{"formula": "HfSiO4", "sg": "I41/amd", "case": "P on Si's site next to Si on Hf's site, charge 0, spin 1/2, about C1 symmetry, nucleus: O with 1 Si at 1.62 Å and 1 Hf at 2.18 Å, 2.3 Å from the atom with the most spin", "xc": "PBEsol on HSE06 geometries", "¹⁷O A_iso [MHz]": -109, "anisotropic part b of the ¹⁷O hyperfine interaction (A∥ = a_iso + 2b) [MHz]": -9.03, "¹⁷O nuclear quadrupole coupling e²Qq/h [MHz]": 3.15, "spin density integrated over the atom's Voronoi cell [electrons]": 0.075}
{"formula": "CuAu-I ordered InGaAs2", "sg": "P-4m2", "case": "nearest-neighbor Si(In)–V(In) pair, In and Ga in alternate (001) planes (the real alloy is mostly random), charge -2, Cs symmetry", "xc": "HSE06 at r2SCAN's lattice", "⟨d(Si–As)⟩ (defect Si, 4 neighbors, 64-site cell, 1 k-point) [Å]": 2.423}
{"formula": "TiF4 + SiI3 → TiF3 + SiFI3 reaction with all species adsorbed on Si/Ti-terminated Ti5Si3(0001)", "xc": "rev-vdW-DF2", "remark": "this method missed its lab check; the program warned about an electronic state", "activation energy relative to the separately adsorbed reactants [eV]": 1.87}
{"formula": "O3 adsorbed on a clean amorphous HfO2 surface", "case": "coverage 0.84 per nm², intact", "xc": "r2SCAN+rVV10", "remark": "not checked against measurements; one small patch, and a learned potential made the glass", "adsorption energy E_ads (negative = exothermic) [eV]": -1.51}
{"formula": "α-cristobalite SiO2(101) with 4.9 single silanols per nm²", "case": "band of the Si-O stretch of OH bonded to Si (mixed with the bend of OH bonded to Si; motion of the slab's own bonds; the lower in wavenumber of 2 such; one mode per cell) at the reacting site after the step O-H* + Hf(MeCp)2Me(OMe) → O-Hf(MeCp)Me(OMe)* + MeCpH, 1.6 nm² cell", "xc": "DFT (PBEsol)", "remark": "such values missed their lab check in r2SCAN+rVV10; the product may have lower forms", "harmonic frequency [cm^-1]": 890}
{"formula": "BHCl2 adsorbed on Rh(100)", "xc": "RPBE//rev-vdW-DF2", "remark": "the same calculation in rev-vdW-DF2 missed its lab check on binding energies", "G_ads (harmonic), 10 Pa, 200 °C [eV]": 0.28, "G_ads (harmonic), 10 Pa, 300 °C [eV]": 0.53, "G_ads (harmonic), 10 Pa, 400 °C [eV]": 0.77}
{"formula": "AlN", "case": "nearest-neighbor Ge(Al)–O(N) pair, charge -1, spin 1/2, about C1 symmetry, nucleus: Ge with 2 N at 1.98 to 2.02 Å, part of the defect and with the most spin", "xc": "HSE06 hybrid DFT", "remark": "this charge is never the stable one", "⁷³Ge NQCC (eQV_zz/h) [MHz]": -47.1, "electric field gradient asymmetry parameter": 0.32, "spin density integrated over the atom's Voronoi cell [electrons]": 0.343, "site-projected net spin of s character (PAW sphere) [electrons]": 0.003, "PAW-sphere p spin population of the atom [electrons]": 0.169, "integrated d spin density inside the atomic PAW sphere [electrons]": 0.015}
{"formula": "Si-O bond cleavage in Si(OH)2F-OH by H2F3⁻ in aqueous solution", "case": "3 further explicit waters, etchant at 1 mol/L, associative path", "xc": "ωB97M-V/SMD//B3LYP-D4", "remark": "this method missed its lab check", "G_rel of the product complex (25 °C, reference: infinitely separated reactants) [kJ/mol]": -20.5}
{"formula": "clean rutile GeO2 (110) surface", "case": "ordered monolayer of the carboxylic acid C13H26O2 (R-COOH → RCOO* + H*, R = dodecyl, H* on a surface anion), 2.8 molecules per nm², 1 per cell", "xc": "BEEF-vdW on rev-vdW-DF2 geometries", "remark": "not checked against measurements; sensitive to the slab's thickness", "ΔE_rxn per molecule (vs uncoated surface + gas, negative if favourable) [eV]": -2.31}
{"formula": "amorphous HfO2 between Ti3AlC(001) electrodes", "case": "Al atom (bonded to 1 N at 1.84 Å and 7 Ti at 2.79 to 3.17 Å; bonded to the added N; in the electrode's outer plane) at N on O's site (1.6 Å into the amorphous HfO2 from the electrode's outer plane) in a stack", "xc": "PBEsol ΔSCF on r2SCAN geometries", "remark": "atoms' shifts narrowly missed their lab check; one small model of the interface; the stack's own moments are left out; the frozen core made Al's shifts 12% off in test molecules", "Al 2p BE shift vs. the mean BE inside the defect-free electrode [eV]": 0.28, "Al 2p ΔBE (initial-state part, ref. mean BE inside the electrode without the defect) [eV]": 0.18, "screening contribution to the Al 2p binding-energy shift, referenced to the average inside the electrode of the defect-free stack [eV]": 0.10}
{"formula": "dissociation of adsorbed SiH2I2 into adsorbed SiHI2 and adsorbed H on the Si-terminated (011) surface of IrSi (b < a < c setting) precovered with 19.1 Ir per nm²", "case": "1.57 nm² cell", "xc": "rev-vdW-DF2", "remark": "the saddle has no imaginary mode on a rigid slab; the surface itself rearranges", "d(Si–H) at the transition state for the bond being cleaved [Å]": 1.60, "net atomic Bader charges summed over the adsorbate in the transition state [e]": 0.33, "ZPE correction to E_a,fwd [eV]": -0.06}
{"formula": "C on Ga's site near the interface of Al2O3 on GaN(0001)", "case": "1.3 Å into the GaN from interface 1, the Ga face, (0001), of GaN against Al2O3", "xc": "HISS", "remark": "one site in one model; includes a wider rearrangement of the stack; the same calculation in HSE06 missed its lab check", "trap energy E_T − E_V for the 0/-3 transition, with respect to the GaN valence band [eV]": 3.65}
{"formula": "in-layer Si interstitial in free-standing WSi2N4 monolayer", "xc": "rev-vdW-DF2", "remark": "the same atoms are lower as another defect; not checked against measurements", "formation energy when neutral (from diamond-structure Si) [eV]": 8.54}
{"formula": "pristine Ru(0001)", "case": "ordered monolayer of the phosphonic acid C10H6F17O3P (R-PO(OH)2 → RPO3H* + ½ H2, R = 1H,1H,2H,2H-perfluorodecyl), 2.27 molecules per nm², 1 per cell", "xc": "r2SCAN+rVV10 on rev-vdW-DF2 geometries", "remark": "not checked against measurements", "ΔE_rxn per molecule (vs uncoated surface + gas, negative if favourable) [eV]": -2.62, "bare-substrate work function [eV]": 5.16}
{"formula": "O-vacancy defect in a-In-Si-Zn-O of metal composition In:Si:Zn = 3:1:2 (atomic)", "case": "mean over 4 sites with 2 In + 2 Zn around the O site", "xc": "HSE06 hybrid DFT", "remark": "a learned potential made the glass; not checked against measurements", "lowest vacancy hopping barrier for a single hop in the +2 charge state [eV]": 0.93}
{"formula": "amorphous phase of In-Ga-Zn-O with 3:2:1 cation stoichiometry", "case": "O atom (bonded to 3 In and 1 Ga; 3.14 Å from the defect) at interstitial H (charge +1; as a hydroxyl; nearest metals Zn at 2.3 Å, In at 2.4 Å, In at 2.6 Å, In at 2.7 Å and In at 3.5 Å)", "xc": "HSE06 on r2SCAN geometries", "remark": "such values missed their lab check; a learned potential made the glass", "electric quadrupole coupling constant C_Q of the O-17 nucleus [MHz]": -2.99}
{"formula": "gaseous SeH(NEt2)", "case": "name: (diethylamido)hydridoselenium", "xc": "r2SCAN-D4//ωB97X-D3(BJ)", "remark": "not checked against measurements", "IE_v [eV]": 8.50, "adiabatic EA (anion relaxes to weakly associated fragments) [eV]": 0.81, "vertical detachment energy of the anion (weakly bound fragments) [eV]": 2.58}
{"formula": "the reaction Al(C2H5)Cl2* → Al(C2H5)Cl* + Cl* on Al/Cu-terminated θ-CuAl2(101)", "xc": "r2SCAN+rVV10//rev-vdW-DF2", "remark": "this method puts whole depositions too far uphill", "reaction energy for separately adsorbed reactants and products [eV]": 0.02}
{"formula": "non-crystalline ZnSnO3", "case": "reaction Sn-O + NH3 → Sn-NH2 + H-O of one molecule with one Sn-O bond, mean over 3 typical bonds", "xc": "rev-vdW-DF2 on r2SCAN+rVV10 geometries", "remark": "the same calculation in r2SCAN+rVV10 missed its lab check on reaction energies; a learned potential made the glass; the search is unsure in glasses with a metal; at some sites the attacked bond doesn't fully break; at some sites the energy may include a settling of the glass; at some sites it includes a lasting rearrangement of the glass", "overall reaction energy from the free gas molecule and guest-free glass to the product (negative if downhill) [eV]": 1.68}
{"formula": "interstitial oxygen in amorphous InGaZnO4 quenched at 270 K/ps", "case": "at a site where it rests at charge 0 as a peroxide ion, with O bonded to Ga at 1.98 Å, Ga at 2.12 Å, and O bonded to In at 2.09 Å, In at 2.22 Å", "xc": "DD-PBE0", "remark": "a learned potential made the glass; not checked against measurements, and a related check on crystals missed; a single hole may be bound too weakly; one site in one model; includes a lasting rearrangement of the glass; a lower form of another sort isn't counted", "E_CBM - E(−/2−) [eV]": 2.32, "E(−/2−) - E_VBM [eV]": 0.97}
{"formula": "gaseous InEt2Cl", "case": "name: chlorodiethylindium", "xc": "binary-encounter-Bethe (BEB) theory on G0W0 levels//ωB97X-D3(BJ)", "remark": "not checked against measurements", "electron-impact ionization rate constant (Maxwellian EEDF, T_e = 2 eV) [m³/s]": 5.4e-16, "electron-impact ionization rate constant (Maxwellian EEDF, T_e = 3 eV) [m³/s]": 4.5e-15, "electron-impact ionization rate constant (Maxwellian EEDF, T_e = 5 eV) [m³/s]": 2.9e-14, "electron-impact ionization rate constant (Maxwellian EEDF, T_e = 10 eV) [m³/s]": 1.5e-13}
{"formula": "iodine loss from adsorbed SiClI3 (SiClI3* → SiClI2* + I*) on the Mo/Si-terminated (110) slab of tetragonal MoSi2", "xc": "RPBE//rev-vdW-DF2", "remark": "not checked against measurements", "reaction energy for separately adsorbed reactants and products [eV]": -0.82}
{"formula": "Ga3-coordinated Se that takes the place of an N dangling-bond atom near the interface of Al2O3 deposited on Al0.25Ga0.75N(0001)", "case": "1.2 Å into the Al0.25Ga0.75N from interface 2, the N face, (000-1), of Al0.25Ga0.75N against Al2O3", "xc": "r2SCAN meta-GGA", "remark": "one site in one model; shallow levels aren't counted", "charge state with the lowest formation energy at every Fermi level in the Al0.25Ga0.75N gap [e]": 0.00}
{"formula": "polar orthorhombic (Pca21) HfO2 with La on 12.5% of the cation sites and compensating vacancies on 3.12% of the O sites, with the dopants filling adjacent cation planes in turn, normal to the polar phase's c axis", "case": "stress-free, Hf28La4O62 cell", "xc": "r2SCAN+rVV10", "remark": "the polar phase is strongly distorted", "volume per cation [Å^3]": 34.35, "mean polar displacement of the anions from their fluorite sites [Å]": 0.236}
{"formula": "ZnO", "sg": "P63mc", "case": "Hg on Zn's site at the threading screw (c-type) dislocation, Burgers vector [0001], line along [0001], lowest core structure found, one defect per 10.4 Å of line", "xc": "r2SCAN meta-GGA", "shortest bond length of Hg at the dislocation core in the 0 charge state [Å]": 2.32, "Loewdin partial charge of the mercury atom at the dislocation core, for overall defect charge 0 [e]": 1.25, "distance of the lowest-energy site from the dislocation core centre, charge state 0 [Å]": 1.8, "excess Voronoi volume, in the undecorated dislocation core, of the lowest-energy site for defect charge 0 [%]": 7.7}
{"formula": "amorphous phase of In-Ga-Zn-O with 1:1:4 cation stoichiometry", "case": "O atom (bonded to 1 In and 3 Zn; 3.11 Å from the defect) at interstitial H (charge -1; as H on metal; nearest metals Zn at 1.6 Å, Ga at 2.2 Å, Ga at 2.6 Å, Ga at 3.0 Å and Zn at 3.1 Å)", "xc": "r2SCAN meta-GGA", "remark": "not checked against measurements; a learned potential made the glass; usually not the lowest form at this charge; includes a lasting rearrangement of the glass; without the cell's charged background, about 0.2 eV higher per unit of positive charge; with the core hole its sign may differ", "initial-state O 1s core-level binding energy shift relative to the O average in the defect-free film [eV]": 0.22, "change in the atom's initial-state O 1s binding energy on introducing the defect [eV]": -0.12}
{"formula": "4H-SiC (P63mc) with S on 6.25% of the C sites (3.0×10²¹ cm⁻³)", "case": "periodic array of neutral dopants, site beside 4 Si (hexagonal), at the undoped r2SCAN lattice, site symmetry 3m, no spin-orbit coupling", "xc": "HSE06 on r2SCAN geometries", "remark": "not checked against measurements; the structure may be peculiar to so small a cell; another form is close in energy, and other methods may prefer it; the conduction band edge is ill-defined", "doping-induced shift of the fourth-lowest level in the CB-edge splitting [eV]": 0.316, "spectral weight of the fourth-lowest level into which the conduction band edge splits [%]": 25}
{"formula": "monoclinic ZrO2", "sg": "P21/c", "case": "nearest-neighbor Al(Zr)–N(O) pair, in its lowest form at each charge", "xc": "DD-r2SCAN", "remark": "not checked against measurements", "E(3+/2+) - E_VBM [eV]": 2.06, "dε(+3/+2)/dP, referenced to the VBM [meV/GPa]": -10, "rate of change with pressure of E_C − E_T for the (+3/+2) level [meV/GPa]": 12}
{"formula": "Sn on Ga's site with added H near the interface of amorphous HfO2 on amorphous InGaZnO4", "case": "1.2 Å into the amorphous InGaZnO4 from interface 1", "xc": "HSE06 hybrid DFT", "remark": "one site in one model", "net magnetic moment (spin only) in charge state +1 [Bohr magnetons]": 1, "maximum Hirshfeld spin moment on a single atom (Sn), charge state +1 [Bohr magnetons]": 0.39}
{"formula": "amorphous InZnO_x (In/Zn = 1/5)", "case": "Zn atom (neighbours O at 1.88, 1.93, 2.04 and 2.09 Å; nearest metal Zn at 2.81 Å), defect-free, quenched sample 5", "xc": "r2SCAN meta-GGA", "remark": "not checked against measurements; a learned potential made the glass", "initial-state Zn 1s core-level binding energy shift relative to the Zn average in the defect-free film [eV]": 0.29}
{"formula": "amorphous phase of In-Ga-Zn-O with 2:3:1 cation stoichiometry", "case": "O atom (bonded to 2 In and 1 Ga; 3.94 Å from the defect) at interstitial H (charge -1; as H on metal; nearest metals In at 1.9 Å, In at 1.9 Å, In at 2.8 Å, Ga at 3.0 Å and Ga at 3.1 Å)", "xc": "r2SCAN meta-GGA", "remark": "such values missed their lab check; a learned potential made the glass; usually not the lowest form at this charge; includes a lasting rearrangement of the glass", "electric quadrupole coupling constant C_Q of the O-17 nucleus [MHz]": 3.70, "quadrupolar asymmetry parameter η_Q": 0.44}
{"formula": "α-Al2O3", "sg": "R-3c", "case": "nearest-neighbor Hf(Al)–La(Al) pair, charge +2, spin 1/2, about C1 symmetry", "xc": "PBEsol on HSE06 geometries", "combined contribution of all aluminum atoms to the net spin magnetisation [electrons]": 0.00, "combined contribution of all hafnium atoms to the net spin magnetisation [electrons]": 0.00, "combined contribution of all lanthanum atoms to the net spin magnetisation [electrons]": 0.04, "combined contribution of all oxygen atoms to the net spin magnetisation [electrons]": 0.96}